Crystal; Case; Functional; Remark; O K-edge NEXAFS onset shift referenced to the same atom without the defect [eV]; O K-edge XAS centroid shift vs. the same atom in the defect-free structure [eV]
indium gallium oxide (amorphous, 1 In per 2 Ga); "O atom (of a hydroxyl; neighbours Ga at 1.98 Å (which has 5 O), In at 2.16 Å (6 O), In at 2.51 Å (7 O); H at 1.002 Å; 1.0 Å from the defect) at interstitial H (charge +1; as a hydroxyl; nearest metals Ga at 2.3 Å, Ga at 2.4 Å, In at 2.5 Å, Ga at 3.0 Å and In at 3.0 Å)"; r2SCAN with a full core hole; "such values missed their lab check; a learned potential made the glass"; 1.76; 0.99
indium gallium oxide (amorphous, 3 In per 1 Ga); "O atom (neighbours In at 2.02 Å (which has 4 O), In at 2.10 Å (5 O), In at 2.12 Å (6 O); 3.16 Å from the defect) at an O vacancy (charge +2; the missing O was bonded to 2 In and 1 Ga; nearest metals Ga at 2.1 Å, In at 2.5 Å, In at 2.7 Å, In at 3.1 Å and In at 3.2 Å)"; r2SCAN with half a core hole; "such values missed their lab check; a learned potential made the glass"; -0.55; 0.04